Task: estimate the r2SCAN result for CeNiGa6 [No. 123] (remark: the magnetic order is undecided).
Answer: maximum local magnetic moment 0.98 Bohr magnetons, magnetic polarization J 0.00 T and unsigned degree of spin polarisation at E_F 0.00 %

Q: What does r2SCAN+U give for Ca2TiWO6 [No. 14]?
A: The maximum local magnetic moment is 0.85 Bohr magnetons, the magnetic polarization J is 0.00 T and the energy gain of the FM state over the most stable alternative spin configuration is -14 meV per magnetic atom.